r2SCAN+rVV10 with HSE06 band edges predicts that the orthorhombic ScAlN$_{2}$ (110) [wurtzite (10-10)]/cubic strontium titanate (110) heterojunction has a valence offset (film less substrate) of 1.67 eV and a conduction offset (film less substrate) of 2.54 eV.